Computed values

[LDA] Au3In (space group Pm-3m, #221): lowest zone-centre optic mode frequency (negative when imaginary) = 69.02 cm⁻¹
[r2SCAN] SrPt2GaAl (space group I-4m2, #119): ΔEf = -0.98 eV per atom
[MACE-MPA-0 (machine-learned potential)] α-VIr (remark: without LO-TO splitting): top zone-centre optical mode = 268 cm⁻¹
[PBEsol] ScB3As4 (space group P-4m2, #115) (remark: without LO-TO splitting): top zone-centre optical mode = 707 cm⁻¹